Crystal; Space group; Method; Result
Zr7N9; No. 12; r2SCAN; "D_calc 6.47 g/cc; signed distance to the hull of all other phases (positive above) -2 meV per atom; cohesive energy (E_coh) 7.01 eV per atom; DOS at EF 0.07 per eV per atom"
BiBO3; No. 198; r2SCAN; "D_calc 3.94 g/cc; signed distance to the hull of all other phases (positive above) 96 meV per atom; cohesive energy (E_coh) 5.29 eV per atom"